formula; symmetry; method; remark; result
spinel CdCr2S4; Fd-3m; r2SCAN shifted to the HSE06 gap; -; "direct-transition absorption coefficient α(589 nm) 0.00 per μm; ideal PCE at 0.5 μm absorber thickness (direct transitions only) 12.9 %"
Zr₂ON₂; C2/m; DFT-r2SCAN; -; "minimum Zr–O interatomic distance 2.08 Å; minimum Zr–N interatomic distance 2.09 Å"
LiAg2ZnCl6; P1; DFT-r2SCAN; -; "interband contribution to ε2 at 3 eV 0.41; interband contribution to ε2 at 5 eV 0.99"
Sc₆CSe₅; C2/m; DFT-r2SCAN; -; "orbital-resolved DOS at EF for Sc 3d (eV⁻¹ per Sc atom) 1.02; orbital-resolved DOS at EF for C 2p (eV⁻¹ per C atom) 0.029; orbital-resolved DOS at EF for Se 4p (eV⁻¹ per Se atom) 0.052"
KCr2F12; P-1; r2SCAN+U+rVV10; -; "mean Bader atomic volume of potassium 18.0 Å^3; mean Bader atomic volume of chromium 5.5 Å^3; mean Bader atomic volume of fluorine 13.4 Å^3"
La4N2SeS2; C2/m; r2SCAN+rVV10; -; "minimum La–N interatomic distance 2.21 Å; minimum La–Se interatomic distance 3.00 Å; minimum La–S interatomic distance 3.07 Å"
inverse perovskite Sr₃GeO; Pnma; r2SCAN+rVV10; -; computed lowest direct bandgap 0.54 eV
SnZr₂C MAX phase; -; DFT-r2SCAN; -; "absorption cross section per particle volume (C_abs/V) for a small sphere immersed in water, 400 to 700 nm 14 μm²/μm³; absorption cross section per particle volume (C_abs/V) for a small sphere immersed in water, 700 to 1350 nm 6.7 μm²/μm³"
Pt₅Fe₄W; P4/mmm; DFT-r2SCAN; -; absolute value of the spin moment μS at the Fe site (SOC included) 3.28 Bohr magnetons
Pt₃Ni; Pmmm; DFT-r2SCAN; -; "shortest Pt–Pt distance 2.64 Å; minimum Ni–Pt interatomic distance 2.69 Å"
Pb₄I₃Br₅; P3m1; r2SCAN shifted to the HSE06 gap + SOC; -; "computed absorption edge offset above Eg 0.23 eV; E_onset (direct absorption, α = 10/μm) 3.06 eV; direct-transition absorption coefficient α(589 nm) 0.00 per μm; ideal PCE at 0.5 μm absorber thickness (direct transitions only) 11.2 %"
Ti₂Cd₂BaO₇; Imm2; DFT-r2SCAN; -; energy separation ΔE to the next valence band 0.63 eV
Al₂CuNiLa; P4/nmm; DFT-r2SCAN; -; theoretical density 5.76 g/cm³
C₁₂H₈O₄; C2/c; r2SCAN+rVV10; -; "effective mass of holes at 17° to the a-axis 0.83 mₑ; hole effective mass at 17° from the c* axis 1.2 mₑ"
DyRbS₂; R3̄m; GW (G₀W₀@r2SCAN); 4f levels left out; "computed lowest direct bandgap 4.73 eV; quasiparticle weight at the valence band maximum 0.78; quasi-particle pole strength at the conduction band bottom 0.81"
Mn2Rh4GaGe; R-3m; DFT-r2SCAN; -; "minimum Rh–Ge interatomic distance 2.58 Å; minimum Mn–Rh interatomic distance 2.59 Å; minimum Rh–Ga interatomic distance 2.62 Å"